DFT results

[r²SCAN] tetragonal Sn₈Bi [I4/mmm], tin-119 Mössbauer spectra: mean isomer shift against CaSnO3 or SnO2 = 2.90 mm/s
[r²SCAN+rVV10] tetragonal Cs₄Sn₃Br₁₀ [I4/mmm], tin-119 Mössbauer spectra: mean isomer shift against CaSnO3 or SnO2 = 4.03 mm/s